Simulation summary

Q: What does r2SCAN+U+rVV10 give for rhombohedral Br6CaMnRb2 (space group R-3, No. 148)?
A: The effective mass of electrons is 6.50 m0.

Q: What does DFT-r2SCAN give for tetragonal FeGe4Mg (space group I4/mcm, No. 140)?
A: The logarithmic derivative of the magnetic moment with respect to volume is 7.22 and the modulus of hydrostatic compression is 59.7 GPa.

Task: estimate the DFT-r2SCAN result for Rh3Sb2As2 (space group P21/c).
Answer: real part of the dielectric function at 633 nm 5.3 and ε_2 at 633 nm 21

Q: What does DFT-r2SCAN give for orthorhombic Mo3NbTi2 (space group Imma, No. 74)?
A: The absorption cross section per unit volume of a small sphere in water from 400 to 700 nm is 13 μm²/μm³ and the absorption cross section per unit volume of a small sphere in water from 700 to 1350 nm is 3.9 μm²/μm³.